pristine TiN(100), Br atom (in Br3Si; bonded to Si) of reacted SiBr4 (split into Br3Si (on Ti) and Br (on Ti)), surface coverage 0.86 nm⁻² / r²SCAN on r²SCAN+rVV10 geometries (remark: other products may be lower; a charge-transfer final state, so the main line may lie higher) / final-state partial charge on Br from Bader analysis, including the charge of the core hole -0.03 e / change in adsorbate Bader electron population from the ground state to the core-hole state (overestimates electron transfer) 0.60